| Crystal | Symmetry | Case | Functional | Remark | Result |
|---|---|---|---|---|---|
| InTaS2(0001) slab | P-6m2 | a half layer of In termination above S | r2SCAN meta-GGA | - | tensile surface stress averaged over directions -1.0 N/m |
| Hg2SnSiP4(001) slab | I-4 | a half layer of P termination above HgSn, from the bulk band edges | HSE06 hybrid DFT | - | ionization potential 5.44 eV |
| TlCl2(001) slab | I41/a | Cl termination above Tl | r2SCAN+rVV10 | - | calculated gap at face 2.27 eV |
| TaPd | P4/nmm | isolated Sn solute atom | r2SCAN meta-GGA | it replaces Ta; with a chemical potential of -0.13 eV for the replaced atom | heat of solution from its element -0.06 eV |